| Formula | Case | Method | Remark | Result |
|---|---|---|---|---|
| cubic AlSb | hafnium dopant on an aluminum site, q = +1, n_def = 1 × 10²⁰ cm⁻³, no scattering by free carriers | PBEsol (partly with r²SCAN force constants) + T-matrix and Boltzmann transport | the same calculation in r2SCAN missed its lab check on dopants that give free carriers; the defect's scattering is probably a little low | mean phonon-defect scattering rate (0.5 THz) 0.42 ns⁻¹; mean phonon-defect scattering rate (1 THz) 27 ns⁻¹; mean phonon-defect scattering rate (1.5 THz) 120 ns⁻¹; mean phonon-defect scattering rate (2 THz) 69 ns⁻¹; mean phonon-defect scattering rate (3 THz) 18 ns⁻¹ |
| rutile SnO₂ | manganese dopant on a tin site, charge q = 0, 2S = 3, n_def = 1×10²⁰ cm⁻³ | r²SCAN + T-matrix and Boltzmann transport | this method missed its lab check; leaves out scattering by the defect's spin or reorientation | mean phonon-defect scattering rate (1.5 THz) 0.37 ns⁻¹; mean phonon-defect scattering rate (2 THz) 1.3 ns⁻¹; mean phonon-defect scattering rate (3 THz) 12 ns⁻¹; mean phonon-defect scattering rate (4 THz) 36 ns⁻¹; mean phonon-defect scattering rate (6 THz) 63 ns⁻¹; mean phonon-defect scattering rate (8 THz) 78 ns⁻¹ |